Relaxed structures from a DFT study of these cases:
- a C vacancy with added 3 H near the interface of nitrided SiO2 on the polar faces of 4H-SiC
- a C vacancy near the interface of nitrided SiO2 on the polar faces of 4H-SiC

They can include metastable forms and reference structures, such as a clean host or a free molecule. Learned potentials proposed many of the starting structures, and made any amorphous part.

A periodic cell (C82H6N13O62Si122, charge +1, net moment 2 μB), relaxed in r2SCAN:
285
Lattice="11.0972 0 0 -0.4268 11.089 0 -0.4669 -0.38 26.8402" pbc="T T T"
C 7.988 0.711 0.535
C 2.028 2.068 0.708
C 6.347 6.525 0.747
C 3.289 7.297 0.685
C 0.212 7.959 0.677
C 10.132 2.949 0.787
N 5.009 1.389 0.913
C 1.219 5.069 0.856
N 8.38 8.795 0.877
N 5.41 9.576 0.856
N 2.454 10.26 0.934
N 10.546 10.98 0.889
N 7.098 3.62 0.962
N 4.197 4.295 0.965
N 9.255 5.834 1.001
Si 7.109 10.017 1.236
Si 1.579 0.334 1.345
Si 9.73 1.145 1.292
Si 6.685 1.914 1.334
Si 3.76 2.599 1.344
Si 5.032 7.862 1.263
Si 1.998 8.561 1.317
Si 10.05 9.298 1.281
Si 4.144 10.768 1.343
Si 0.766 3.343 1.41
Si 8.78 4.146 1.417
Si 5.846 4.788 1.424
Si 2.949 5.525 1.414
Si 8.054 7.086 1.393
Si -0.154 6.261 1.454
C 1.581 0.388 3.239
C 9.685 1.143 3.201
C 6.715 1.87 3.228
C 3.717 2.603 3.247
C 5 7.781 3.186
C 1.997 8.507 3.219
C 10.13 9.249 3.201
C 7.137 10.036 3.171
C 4.149 10.744 3.235
C 0.748 3.347 3.282
C 8.834 4.099 3.29
C 5.86 4.838 3.295
C 2.887 5.574 3.286
C -0.116 6.299 3.309
C 7.985 7.067 3.273
Si 6.29 0.152 3.85
Si 6.704 8.307 3.846
Si 3.717 9.014 3.841
Si 8.843 10.496 3.83
Si 3.293 0.881 3.866
Si 0.299 1.617 3.859
Si 8.411 2.364 3.874
Si 5.431 3.099 3.883
Si 2.457 3.84 3.895
Si 10.548 4.575 3.905
Si 7.56 5.34 3.91
Si 4.588 6.073 3.892
Si 1.595 6.795 3.891
Si 9.694 7.55 3.895
Si 0.725 9.747 3.854
C 6.301 0.152 5.747
C 8.845 10.488 5.746
C 3.298 0.885 5.766
C 0.296 1.624 5.755
C 8.418 2.362 5.775
C 5.437 3.103 5.782
C 2.45 3.845 5.788
C 10.547 4.587 5.791
C 7.559 5.335 5.797
C 4.584 6.072 5.787
C 1.591 6.797 5.787
C 9.693 7.55 5.79
C 6.7 8.292 5.763
C 3.72 9.013 5.753
C 0.732 9.746 5.761
Si 1.578 0.389 6.346
Si 9.692 1.117 6.378
Si 6.715 1.868 6.397
Si 3.733 2.611 6.385
Si 0.729 3.354 6.367
Si 8.833 4.096 6.393
Si 5.855 4.835 6.412
Si 2.881 5.575 6.404
Si -0.124 6.319 6.4
Si 7.982 7.06 6.409
Si 5 7.793 6.404
Si 2.015 8.518 6.388
Si 10.124 9.269 6.404
Si 7.138 10.007 6.389
Si 4.174 10.745 6.35
C 1.577 0.407 8.241
C 4.192 10.749 8.227
C 9.696 1.109 8.27
C 6.713 1.873 8.296
C 3.727 2.617 8.292
C 0.712 3.37 8.269
C 8.826 4.1 8.272
C 5.848 4.829 8.309
C 2.881 5.574 8.294
C -0.128 6.326 8.286
C 7.986 7.054 8.31
C 4.996 7.786 8.307
C 2.013 8.52 8.301
C 10.132 9.274 8.313
C 7.138 10 8.294
Si 2.002 2.143 8.759
Si 2.479 10.267 8.76
Si -0.108 -0.095 8.942
Si 7.988 0.632 8.928
Si 5.012 1.37 8.922
Si 10.074 2.843 8.851
Si 7.132 3.601 8.931
Si 1.165 5.119 8.881
Si 9.27 5.814 8.928
Si 6.276 6.555 8.944
Si 8.42 8.779 8.941
Si 5.431 9.503 8.93
Si 4.149 4.341 8.952
Si 3.293 7.293 8.957
Si 0.302 8.036 8.956
H 2.52 1.123 10.22
H 2.775 10.441 10.252
C 10.082 2.82 10.705
C 1.172 5.074 10.748
C 7.984 0.628 10.831
C 5.01 1.363 10.834
C 2.104 1.975 10.805
C 7.142 3.592 10.829
C 9.27 5.791 10.834
C 6.274 6.543 10.845
C 8.419 8.773 10.842
C 5.419 9.48 10.841
C -0.123 -0.098 10.867
C 4.151 4.313 10.869
C 3.279 7.254 10.87
C 0.276 7.994 10.87
Si 0.7 3.319 11.137
Si 8.861 4.061 11.438
Si 7.99 7.041 11.447
Si 9.688 1.137 11.451
Si 6.713 1.869 11.452
Si 3.768 2.595 11.523
Si 5.875 4.819 11.489
Si 2.848 5.521 11.507
Si -0.127 6.255 11.496
Si 4.984 7.75 11.504
Si 10.117 9.26 11.5
Si 7.122 9.995 11.466
H 1.795 10.062 11.533
Si 4.195 10.732 11.53
Si 1.958 8.395 11.599
Si 1.466 0.37 11.759
C 0.767 3.268 12.864
C 9.72 1.161 13.348
C 6.686 1.872 13.324
C 8.001 7.045 13.312
C 3.7 2.59 13.413
C 8.908 4.034 13.353
C 5.91 4.818 13.402
C 2.827 5.482 13.441
C -0.123 6.229 13.447
C 4.968 7.711 13.426
C 10.119 9.294 13.415
C 7.112 9.998 13.356
C 4.135 10.694 13.418
C 1.957 8.432 13.464
C 1.554 0.412 13.666
Si 8.405 2.348 13.942
Si 2.221 3.72 13.902
Si -0.368 4.369 13.879
Si 7.668 5.317 13.937
Si 6.266 0.149 13.985
Si 0.332 1.839 13.971
Si 5.44 3.119 14.025
Si 9.677 7.56 13.983
Si 6.701 8.25 13.988
Si 3.682 8.954 13.978
Si 8.805 10.539 13.969
Si 3.34 0.873 14.079
Si 4.558 5.948 14.07
Si 1.564 6.687 14.141
Si 0.707 9.699 14.165
C 0.722 3.329 15.193
O 7.955 5.425 15.549
H 6.714 8.244 15.468
O 8.409 2.189 15.58
O 3.493 8.901 15.602
O 8.571 10.734 15.602
N 6.327 0.41 15.723
O 3.662 0.971 15.692
O 4.555 5.669 15.707
N 9.513 7.741 15.693
N 5.402 3.102 15.777
N 1.629 6.736 15.91
N 0.742 9.377 15.892
Si 7.948 0.754 16.227
Si 5.09 1.467 16.34
H 0.688 3.336 16.28
Si 2.144 8.378 16.348
Si 8.986 6.286 16.458
O 10.35 5.403 16.732
Si 5.015 4.493 16.758
Si -0.628 8.731 16.755
Si 0.603 6.206 17.228
O 6.119 5.171 17.737
O 7.945 0.872 17.801
O 3.906 3.919 17.833
O 8.219 6.756 17.767
O 0.019 7.635 17.771
O 2.608 8.343 17.869
O 9.738 9.65 17.863
O 4.949 1.53 17.952
O 1.16 5.611 18.647
Si 6.871 6.348 18.551
O 5.957 7.678 18.7
O 0.288 0.617 18.82
Si 3.999 2.588 18.774
O 2.528 1.954 18.956
Si 10.009 10.452 19.241
Si 7.628 0.386 19.305
O 6.035 10.34 19.334
Si 2.478 8.82 19.395
O 2.075 10.385 19.36
Si 1.731 0.708 19.563
O 9.011 -0.238 19.82
Si 5.545 8.836 19.76
O 7.433 5.811 19.957
O 3.958 8.771 20.03
O 10.143 6.208 20.135
Si 0.685 6.349 20.058
O 1.44 7.807 20.13
O 7.406 1.736 20.157
O 4.612 2.833 20.236
O -0.374 9.786 20.573
Si 8.804 5.52 20.772
O 8.924 3.893 20.882
O 1.43 0.839 21.163
O 6.251 8.441 21.151
Si 7.915 2.711 21.361
O 1.194 5.614 21.412
Si 5.121 2.626 21.755
Si 0.214 10.66 21.834
O 6.544 3.386 21.923
O 5.422 1.077 22.15
O 8.576 6.148 22.233
O 7.591 10.431 22.171
O 8.653 1.838 22.512
Si 6.607 9.207 22.513
O 10.531 0.045 22.772
O 3.977 3.13 22.763
O 1.264 9.893 22.804
Si 8.977 0.328 23.005
Si 1.296 5.776 23.011
O 5.299 9.807 23.241
O 2.355 6.919 23.438
Si 5.273 0.237 23.526
Si 7.727 6.618 23.502
O 7.334 8.172 23.474
O 1.825 4.376 23.593
O 6.395 5.71 23.662
O -0.099 6.142 23.731
O 3.715 0.225 23.876
Si 3.187 3.665 24.055
Si 2.035 10.354 24.16
O 8.635 0.013 24.576
O 4.592 7.321 24.706
O 6.143 0.867 24.765
O 4.206 4.681 24.796
Si 5.3 5.864 24.828
O 8.631 6.537 24.821
Si 2.994 7.524 24.785
O 2.572 9.057 24.939
O 1.501 0.128 25.126
O 2.661 2.526 25.079
Si 10.125 6.058 25.089
O -0.052 2.163 25.198
O 8.268 2.375 25.341
Si 7.603 0.871 25.498
O 9.987 4.475 25.456
Si 1.424 1.653 25.67
Si 9.735 2.917 25.805
O 2.523 6.699 26.113
O -0.284 7.153 26.113
O 6.145 5.866 26.203
H 0.797 4.697 26.605

A periodic cell (C82H6N13O62Si122, charge -1), relaxed in r2SCAN:
285
Lattice="11.0972 0 0 -0.4268 11.089 0 -0.4669 -0.38 26.8402" pbc="T T T"
C 7.981 0.705 0.535
C 2.022 2.063 0.706
C 3.284 7.291 0.689
C 0.205 7.953 0.68
C 10.125 2.943 0.788
C 6.338 6.519 0.752
N 5.002 1.381 0.911
C 1.212 5.064 0.852
N 8.371 8.788 0.877
N 5.403 9.567 0.856
N 2.446 10.253 0.93
N 10.539 10.974 0.886
N 7.091 3.612 0.961
N 4.191 4.288 0.962
N 9.247 5.828 0.996
Si 7.101 10.008 1.25
Si 9.723 1.138 1.301
Si 6.676 1.907 1.345
Si 5.025 7.855 1.278
Si 1.991 8.554 1.326
Si 10.041 9.292 1.291
Si 1.572 0.327 1.354
Si 3.755 2.593 1.356
Si 0.76 3.339 1.417
Si 8.773 4.14 1.427
Si 5.839 4.78 1.433
Si 2.942 5.517 1.422
Si 8.046 7.079 1.402
Si 4.136 10.761 1.354
Si -0.162 6.254 1.461
C 1.573 0.383 3.236
C 9.675 1.137 3.198
C 6.706 1.861 3.232
C 3.71 2.595 3.247
C 4.993 7.774 3.19
C 1.99 8.498 3.217
C 10.121 9.242 3.199
C 7.127 10.03 3.175
C 4.141 10.735 3.236
C 0.742 3.342 3.277
C 8.827 4.092 3.29
C 5.853 4.83 3.296
C 2.881 5.565 3.285
C -0.123 6.292 3.307
C 7.978 7.06 3.273
Si 8.835 10.49 3.842
Si 6.277 0.143 3.869
Si 3.286 0.874 3.879
Si 0.289 1.615 3.865
Si 8.402 2.357 3.885
Si 5.422 3.091 3.897
Si 2.451 3.83 3.909
Si 10.543 4.567 3.918
Si 7.553 5.332 3.921
Si 4.581 6.064 3.904
Si 1.589 6.785 3.9
Si 9.688 7.543 3.905
Si 6.698 8.3 3.859
Si 3.71 9.007 3.855
Si 0.718 9.74 3.862
C 0.282 1.624 5.74
C 8.836 10.483 5.746
C 6.282 0.14 5.764
C 3.289 0.875 5.764
C 8.405 2.357 5.774
C 5.428 3.094 5.783
C 2.445 3.834 5.789
C 10.543 4.577 5.793
C 7.554 5.328 5.798
C 4.579 6.064 5.788
C 1.586 6.785 5.782
C 9.688 7.542 5.788
C 6.695 8.284 5.764
C 3.713 9.003 5.755
C 0.725 9.738 5.751
Si 1.56 0.392 6.346
Si 9.683 1.117 6.387
Si 6.703 1.861 6.417
Si 3.724 2.597 6.413
Si 0.729 3.342 6.401
Si 8.83 4.088 6.407
Si 5.849 4.824 6.425
Si 2.875 5.561 6.417
Si -0.128 6.308 6.413
Si 7.979 7.053 6.421
Si 4.995 7.784 6.419
Si 2.007 8.504 6.396
Si 10.121 9.263 6.413
Si 7.13 10 6.407
Si 4.151 10.732 6.387
C 1.549 0.402 8.19
C 9.683 1.114 8.262
C 6.7 1.859 8.301
C 3.729 2.595 8.29
C 0.728 3.345 8.275
C 8.824 4.094 8.276
C 5.847 4.818 8.309
C 2.88 5.561 8.292
C -0.127 6.317 8.286
C 7.986 7.049 8.31
C 4.997 7.775 8.307
C 2.011 8.501 8.283
C 10.129 9.267 8.305
C 7.13 9.994 8.298
C 4.153 10.726 8.274
Si 2.405 10.264 8.763
Si -0.118 -0.089 8.931
Si 7.983 0.63 8.937
Si 2.019 2.083 8.883
Si 10.091 2.845 8.867
Si 7.129 3.587 8.941
Si 1.165 5.098 8.895
Si 9.275 5.81 8.937
Si 8.424 8.777 8.949
Si 4.992 1.351 8.958
Si 4.143 4.317 8.957
Si 6.278 6.543 8.951
Si 3.296 7.279 8.969
Si 0.312 8.032 8.969
Si 5.423 9.49 8.96
H 2.204 10.428 10.195
C 2.012 2.09 10.74
C 10.082 2.846 10.715
C -0.14 -0.064 10.832
C 7.982 0.631 10.832
C 4.994 1.308 10.843
C 7.141 3.582 10.833
C 1.17 5.11 10.756
C 9.291 5.805 10.836
C 6.299 6.525 10.843
C 8.453 8.776 10.842
C 4.154 4.292 10.863
C 3.316 7.221 10.865
C 0.346 8.027 10.869
C 5.466 9.452 10.852
Si 0.725 3.347 11.163
Si 9.693 1.155 11.435
Si 6.682 1.847 11.446
Si 8.866 4.069 11.439
Si 8.011 7.047 11.441
Si 3.702 2.549 11.46
Si 5.87 4.804 11.479
Si 2.858 5.52 11.494
Si -0.091 6.3 11.488
Si 5.008 7.733 11.493
Si 10.17 9.289 11.476
Si 7.143 9.992 11.463
H 3.077 0.115 11.583
Si 1.523 0.457 11.618
Si 2.113 8.529 11.591
H 1.484 9.996 11.608
Si 4.11 10.596 11.564
C 0.733 3.322 12.893
C 9.724 1.178 13.339
C 6.688 1.874 13.324
C 8.015 7.055 13.31
C 3.689 2.586 13.384
C 8.905 4.053 13.36
C 5.91 4.82 13.396
C 2.836 5.487 13.44
C 4.987 7.711 13.424
C 10.142 9.313 13.401
C 7.135 10.005 13.359
C -0.116 6.254 13.45
C 1.99 8.438 13.485
C 4.176 10.689 13.47
C 1.56 0.444 13.626
Si 8.409 2.361 13.928
Si 2.217 3.726 13.899
Si -0.371 4.395 13.904
Si 7.666 5.329 13.927
Si 6.279 0.15 13.987
Si 0.345 1.856 13.958
Si 5.424 3.115 13.991
Si 9.696 7.583 13.964
Si 6.715 8.258 13.977
Si 3.707 8.961 13.995
Si 8.829 10.556 13.953
Si 3.342 0.871 14.059
Si 4.563 5.956 14.055
Si 1.577 6.707 14.121
Si 0.74 9.734 14.121
C 0.722 3.343 15.217
O 7.944 5.452 15.549
H 6.729 8.249 15.46
O 8.415 2.209 15.576
O 3.539 8.87 15.632
O 8.596 10.753 15.597
N 6.349 0.42 15.736
O 3.665 0.979 15.69
O 4.567 5.684 15.704
N 9.525 7.765 15.686
N 5.394 3.106 15.761
N 1.629 6.74 15.91
N 0.763 9.396 15.878
Si 7.969 0.771 16.21
Si 5.096 1.469 16.318
H 0.706 3.336 16.306
Si 2.155 8.382 16.323
Si 8.982 6.317 16.441
Si 5.016 4.494 16.73
Si -0.603 8.751 16.731
O 10.333 5.425 16.751
Si 0.599 6.224 17.211
O 6.119 5.162 17.735
O 7.983 0.885 17.796
O 3.911 3.931 17.829
O 8.211 6.781 17.759
O 0.018 7.652 17.772
O 4.957 1.537 17.943
O 2.593 8.353 17.864
O 9.759 9.668 17.854
Si 6.867 6.349 18.526
O 1.151 5.626 18.643
O 5.941 7.672 18.696
O 0.283 0.643 18.837
Si 4.008 2.595 18.753
O 2.535 1.967 18.964
Si 10.011 10.461 19.229
Si 7.639 0.387 19.28
O 6.043 10.342 19.317
Si 2.471 8.831 19.379
O 2.068 10.398 19.37
Si 1.732 0.724 19.563
Si 5.539 8.843 19.739
O 9.011 -0.245 19.821
O 7.427 5.818 19.943
Si 0.678 6.367 20.042
O 3.953 8.791 20.022
O 10.134 6.224 20.139
O 1.441 7.82 20.137
O 7.407 1.729 20.153
O 4.615 2.835 20.227
O -0.374 9.797 20.57
Si 8.795 5.525 20.756
O 8.918 3.896 20.871
O 6.244 8.452 21.137
O 1.432 0.853 21.169
Si 7.914 2.709 21.348
O 1.18 5.627 21.403
Si 5.119 2.624 21.741
Si 0.214 10.669 21.827
O 6.544 3.381 21.918
O 5.419 1.075 22.144
O 8.562 6.138 22.226
O 7.591 10.431 22.174
O 8.654 1.84 22.505
Si 6.602 9.207 22.501
O 10.53 0.048 22.771
O 3.978 3.126 22.757
O 1.261 9.899 22.799
Si 8.975 0.332 23.005
Si 1.283 5.779 23.001
O 5.296 9.807 23.234
O 2.337 6.923 23.438
Si 5.273 0.238 23.521
Si 7.718 6.611 23.495
O 7.323 8.164 23.459
O 1.822 4.376 23.57
O 6.387 5.703 23.662
O -0.11 6.132 23.73
O 3.715 0.227 23.871
Si 3.179 3.663 24.044
Si 2.032 10.357 24.156
O 8.632 0.014 24.574
O 4.582 7.318 24.681
O 6.143 0.864 24.758
O 4.195 4.68 24.785
Si 5.29 5.863 24.827
O 8.624 6.536 24.812
Si 2.985 7.523 24.783
O 2.57 9.059 24.929
O 1.497 0.131 25.117
O 2.647 2.527 25.065
Si 10.116 6.053 25.093
O -0.059 2.162 25.197
O 8.263 2.369 25.338
O 9.973 4.469 25.448
Si 7.599 0.865 25.507
Si 1.416 1.653 25.676
Si 9.728 2.912 25.813
O 2.524 6.7 26.111
O -0.293 7.15 26.109
O 6.128 5.872 26.201
H 0.792 4.695 26.602

A periodic cell (C82H6N13O62Si122, charge -1), relaxed in r2SCAN:
285
Lattice="11.0972 0 0 -0.4268 11.089 0 -0.4669 -0.38 26.8402" pbc="T T T"
C 7.981 0.705 0.535
C 2.022 2.063 0.706
C 3.284 7.291 0.689
C 0.205 7.953 0.68
C 10.125 2.943 0.788
C 6.338 6.519 0.752
N 5.002 1.381 0.911
C 1.213 5.064 0.851
N 8.371 8.788 0.876
N 5.403 9.568 0.855
N 2.447 10.253 0.929
N 10.539 10.974 0.885
N 7.091 3.612 0.961
N 4.191 4.289 0.962
N 9.247 5.829 0.996
Si 7.101 10.008 1.249
Si 9.724 1.138 1.3
Si 6.677 1.907 1.345
Si 5.026 7.855 1.278
Si 1.992 8.554 1.326
Si 10.042 9.292 1.29
Si 1.573 0.327 1.353
Si 3.756 2.593 1.355
Si 0.761 3.339 1.416
Si 8.773 4.14 1.426
Si 5.839 4.78 1.433
Si 2.942 5.518 1.421
Si 8.046 7.08 1.402
Si 4.137 10.761 1.353
Si -0.162 6.255 1.461
C 1.573 0.383 3.236
C 9.675 1.137 3.198
C 6.706 1.861 3.231
C 3.71 2.596 3.246
C 4.993 7.774 3.19
C 1.991 8.498 3.217
C 10.121 9.242 3.199
C 7.128 10.031 3.175
C 4.141 10.736 3.236
C 0.743 3.343 3.277
C 8.828 4.093 3.29
C 5.853 4.83 3.296
C 2.881 5.565 3.285
C -0.123 6.292 3.307
C 7.979 7.06 3.273
Si 8.836 10.49 3.842
Si 6.278 0.143 3.869
Si 3.286 0.874 3.878
Si 0.29 1.615 3.865
Si 8.402 2.358 3.884
Si 5.423 3.092 3.897
Si 2.451 3.831 3.909
Si 10.543 4.567 3.918
Si 7.554 5.332 3.921
Si 4.581 6.065 3.904
Si 1.589 6.786 3.899
Si 9.688 7.543 3.904
Si 6.698 8.3 3.859
Si 3.71 9.007 3.854
Si 0.718 9.74 3.861
C 0.282 1.625 5.74
C 8.837 10.483 5.746
C 6.282 0.141 5.763
C 3.289 0.876 5.764
C 8.405 2.357 5.774
C 5.428 3.094 5.783
C 2.445 3.834 5.789
C 10.544 4.577 5.792
C 7.555 5.328 5.798
C 4.579 6.064 5.788
C 1.586 6.785 5.782
C 9.689 7.542 5.788
C 6.695 8.285 5.764
C 3.714 9.003 5.755
C 0.725 9.738 5.751
Si 1.56 0.393 6.346
Si 9.684 1.118 6.387
Si 6.703 1.861 6.417
Si 3.724 2.597 6.413
Si 0.729 3.342 6.401
Si 8.83 4.088 6.407
Si 5.85 4.824 6.424
Si 2.875 5.562 6.417
Si -0.128 6.309 6.413
Si 7.98 7.054 6.421
Si 4.995 7.785 6.418
Si 2.007 8.505 6.396
Si 10.121 9.263 6.412
Si 7.13 10 6.407
Si 4.151 10.732 6.387
C 1.549 0.403 8.19
C 9.683 1.114 8.262
C 6.701 1.86 8.301
C 3.729 2.595 8.29
C 0.729 3.345 8.275
C 8.825 4.095 8.276
C 5.847 4.819 8.309
C 2.88 5.561 8.292
C -0.126 6.317 8.286
C 7.986 7.049 8.309
C 4.998 7.776 8.307
C 2.011 8.501 8.283
C 10.129 9.267 8.305
C 7.13 9.995 8.298
C 4.154 10.726 8.273
Si 2.405 10.265 8.763
Si -0.117 -0.088 8.931
Si 7.983 0.631 8.937
Si 2.019 2.083 8.883
Si 10.091 2.845 8.867
Si 7.13 3.588 8.941
Si 1.165 5.098 8.895
Si 9.275 5.811 8.937
Si 8.424 8.777 8.949
Si 4.993 1.351 8.958
Si 4.143 4.317 8.957
Si 6.279 6.544 8.95
Si 3.296 7.279 8.969
Si 0.312 8.032 8.969
Si 5.423 9.49 8.96
H 2.206 10.426 10.195
C 2.012 2.091 10.74
C 10.082 2.846 10.715
C -0.14 -0.064 10.832
C 7.982 0.632 10.832
C 4.995 1.308 10.843
C 7.142 3.582 10.833
C 1.171 5.11 10.756
C 9.291 5.805 10.836
C 6.299 6.526 10.843
C 8.453 8.776 10.842
C 4.154 4.292 10.863
C 3.316 7.222 10.865
C 0.346 8.027 10.869
C 5.466 9.453 10.852
Si 0.725 3.347 11.164
Si 9.693 1.155 11.436
Si 6.683 1.847 11.446
Si 8.867 4.07 11.439
Si 8.011 7.047 11.441
Si 3.703 2.55 11.46
Si 5.87 4.804 11.479
Si 2.858 5.52 11.494
Si -0.091 6.3 11.488
Si 5.009 7.734 11.493
Si 10.17 9.289 11.476
Si 7.144 9.992 11.463
H 3.078 0.113 11.581
Si 1.524 0.457 11.618
Si 2.112 8.528 11.591
H 1.485 9.996 11.608
Si 4.111 10.597 11.564
C 0.733 3.323 12.893
C 9.724 1.178 13.339
C 6.688 1.874 13.324
C 8.015 7.055 13.31
C 3.689 2.586 13.384
C 8.905 4.054 13.36
C 5.911 4.82 13.396
C 2.836 5.487 13.44
C 4.987 7.711 13.424
C 10.142 9.313 13.401
C 7.135 10.005 13.359
C -0.116 6.255 13.45
C 1.991 8.439 13.485
C 4.177 10.689 13.47
C 1.56 0.445 13.626
Si 8.409 2.362 13.928
Si 2.218 3.727 13.899
Si -0.37 4.395 13.904
Si 7.666 5.329 13.927
Si 6.279 0.15 13.987
Si 0.345 1.856 13.958
Si 5.425 3.115 13.991
Si 9.696 7.583 13.964
Si 6.715 8.259 13.977
Si 3.708 8.961 13.995
Si 8.829 10.556 13.953
Si 3.343 0.871 14.059
Si 4.563 5.956 14.055
Si 1.577 6.708 14.121
Si 0.74 9.734 14.121
C 0.722 3.343 15.217
O 7.944 5.453 15.55
H 6.729 8.249 15.46
O 8.416 2.21 15.576
O 3.54 8.87 15.632
O 8.596 10.753 15.597
N 6.349 0.42 15.736
O 3.665 0.979 15.69
O 4.567 5.684 15.704
N 9.525 7.765 15.686
N 5.394 3.106 15.761
N 1.629 6.74 15.91
N 0.764 9.396 15.879
Si 7.969 0.771 16.21
Si 5.096 1.469 16.318
H 0.706 3.336 16.306
Si 2.156 8.382 16.323
Si 8.982 6.317 16.441
Si 5.016 4.494 16.73
Si -0.603 8.751 16.731
O 10.332 5.425 16.752
Si 0.599 6.224 17.211
O 6.119 5.162 17.734
O 7.984 0.885 17.796
O 3.912 3.931 17.83
O 8.21 6.783 17.759
O 0.018 7.653 17.772
O 4.957 1.537 17.943
O 2.594 8.351 17.864
O 9.76 9.669 17.853
Si 6.866 6.35 18.526
O 1.151 5.626 18.643
O 5.94 7.672 18.696
O 0.281 0.644 18.839
Si 4.008 2.595 18.753
O 2.534 1.967 18.963
Si 10.011 10.461 19.229
Si 7.639 0.387 19.28
O 6.041 10.343 19.316
Si 2.471 8.831 19.379
O 2.066 10.398 19.366
Si 1.731 0.724 19.562
Si 5.538 8.844 19.739
O 9.009 -0.247 19.821
O 7.427 5.819 19.943
Si 0.678 6.368 20.041
O 3.952 8.792 20.022
O 10.135 6.224 20.138
O 1.44 7.821 20.137
O 7.408 1.729 20.152
O 4.614 2.834 20.227
O -0.374 9.798 20.57
Si 8.795 5.526 20.755
O 8.918 3.896 20.87
O 6.244 8.453 21.136
O 1.433 0.852 21.169
Si 7.915 2.71 21.347
O 1.18 5.628 21.402
Si 5.119 2.623 21.741
Si 0.214 10.669 21.827
O 6.544 3.382 21.917
O 5.42 1.075 22.144
O 8.563 6.138 22.225
O 7.591 10.431 22.174
O 8.654 1.841 22.504
Si 6.602 9.207 22.501
O 10.53 0.049 22.77
O 3.979 3.126 22.757
O 1.261 9.899 22.799
Si 8.975 0.332 23.005
Si 1.283 5.778 23
O 5.296 9.807 23.235
O 2.338 6.922 23.438
Si 5.273 0.238 23.521
Si 7.719 6.611 23.494
O 7.323 8.164 23.458
O 1.823 4.375 23.568
O 6.388 5.703 23.662
O -0.109 6.132 23.73
O 3.715 0.227 23.869
Si 3.18 3.663 24.043
Si 2.032 10.358 24.156
O 8.632 0.014 24.573
O 4.583 7.318 24.68
O 6.143 0.864 24.758
O 4.195 4.68 24.784
Si 5.29 5.864 24.827
O 8.625 6.537 24.811
Si 2.986 7.523 24.783
O 2.571 9.059 24.928
O 1.497 0.132 25.117
O 2.647 2.527 25.064
Si 10.116 6.053 25.092
O -0.058 2.162 25.197
O 8.263 2.37 25.338
O 9.974 4.469 25.448
Si 7.599 0.865 25.507
Si 1.417 1.653 25.676
Si 9.728 2.912 25.813
O 2.525 6.7 26.11
O -0.292 7.15 26.108
O 6.128 5.872 26.2
H 0.793 4.695 26.602
